Calculated properties

| Crystal | Symmetry | Theory | Remark | Formation energy per atom [eV/atom] |
|---|---|---|---|---|
| MgTl2SnS4 | I-42m | r²SCAN+rVV10 | - | -0.83 |
| Sc2RuZn2 | I4/mmm | rev-vdW-DF2 | - | -0.46 |
| LiZn₂GaSe₄ | I-42m | optB88-vdW | doubtful: it includes the strain energy of another functional's geometry | -0.83 |
| NiAlP | F-43m | AM05 | - | -0.56 |